DFT results

At the r²SCAN level, yttrium palladium zinc oxide (Y2PdZnO6) (#148) shows an average volume per atom of 11.7 Å3/atom.